DFT results

| Compound | Space group | Case | Functional | Largest ratio of power factor to scattering time at 300 K [×10¹⁰ W/(m K² s)] | Largest ratio of power factor to scattering time at 600 K [×10¹⁰ W/(m K² s)] | Largest ratio of power factor to scattering time at 900 K [×10¹⁰ W/(m K² s)] |
|---|---|---|---|---|---|---|
| ZnGa2O4 | Imma | electrons | HSE06 + SOC | 2.1 | 5.9 | 11 |